{"formula": "hexagonal ordered TiP0.5Sb0.5", "sg": "#194", "case": "-1% [11-20] uniaxial strain", "xc": "HSE06", "theoretical VBM–CBM gap [eV]": 0.0}
{"formula": "rhombohedral Al7 N1 P2 Sb4", "sg": "#160", "xc": "GGA-PBEsol", "theoretical VBM–CBM gap [eV]": 0.0}
{"formula": "CsKGe2P2", "sg": "P3m1", "xc": "SCAN0", "theoretical VBM–CBM gap [eV]": 1.8}
{"formula": "TiSnPtS6", "sg": "R3", "case": "+2% biaxial strain in the (0001) plane, other dimensions held", "xc": "LDA", "remark": "doubtful: it relaxed to a cell whose proportions differ from the given one's by over 8%", "theoretical VBM–CBM gap [eV]": 0.1}
{"formula": "triclinic Br5 I1 In2 K2", "sg": "#1", "xc": "M05-2X", "theoretical VBM–CBM gap [eV]": 3.6}
{"formula": "orthorhombic ordered Cd0.25Hg0.75Te", "sg": "#31", "case": "-0.75% biaxial strain parallel to (001)", "xc": "M06-SX", "theoretical VBM–CBM gap [eV]": 0.5}
{"formula": "rhombohedral F6 Hg1 Ir1", "sg": "#148", "xc": "PBEsol+SOC", "remark": "doubtful: the run may have ended in a false, metastable or unconverged electronic or spin state", "theoretical VBM–CBM gap [eV]": 0.0}
{"formula": "RhPb2", "sg": "Fddd", "xc": "GGA-PBEsol", "theoretical VBM–CBM gap [eV]": 0.0, "measured": "RhPb2 (C16, I4/mcm): band gap 0 eV (a metal, no gap)"}